crystal & space group & functional & remark & ΔE_mix vs. R3m PbSnSe2 and R3m PbSnS2 [meV/atom] \\
\hline
Pb3Sn3Se2S4 & P1 & revTPSS & doubtful: it includes the strain energy of another functional's geometry & 4.555 \\
Pb3Sn3SeS5 & Cm & LDA & - & 1.037 \\
Pb3Sn3Se4S2 & P1 & HSE06 & doubtful: it includes the strain energy of another functional's geometry & 3.186 \\